Calculated properties

Within PET-OMat-S (machine-learned potential), NiCuAl (Imm2) is found to have a volume of 12.1 Å^3/atom. The (100) surface of RuNbO4 (Cmmm) (13.0 Å film) was studied in optB88-vdW, where its DOS within ~0.2 eV of EF equals 0.700 states/eV per atom. Within revTPSS, a neutral vacant phosphorus site (VP) (next to 6 In) in In2AlP3 (P-3m1) (vs. pure elements, 24 atoms/cell) (remark: doubtful: it includes the strain energy of another functional's geometry) is found to have a ΔEf of 0.19 eV. Within AM05, silicon-site aluminum (AlSi) (site 3 of 5) in SnSi5C6 (Cm) (on 1 of 10 sublattice sites) (remark: doubtful: it includes the strain energy of another functional's geometry) is found to have a substitution energy E_sub of 1.54 eV.